Simulation summary

compound & case & theory & remark & E − EV of amorphous ZrO2 for the vertical +1 → 0 transition [eV] & reorganisation energy released in charge state 0 after vertical charge transition from +1 [eV] & E − EV of amorphous ZrO2 for the vertical 0 → +1 transition [eV] & reorganisation energy released in charge state +1 after vertical charge transition from 0 [eV] & total mass-weighted displacement, +1/0 [amu^½ Å] \\
\hline
missing O atom near the interface of amorphous ZrO2 with amorphous Al2O3 & z = 0.6 Å into a-ZrO2 (z = 0 at interface 1), bonding neighbors: 3 Zr & hybrid DFT (HSE06) & one site in one model; not converged with the cell's size; this method missed its lab check; includes rebonding & 5.07 & 1.05 & 2.94 & 1.08 & 12.4 \\